Simulation summary

AlLuCl6 (C2) / mTASK (remark: doubtful) / conduction-band effective mass: 1.46 m₀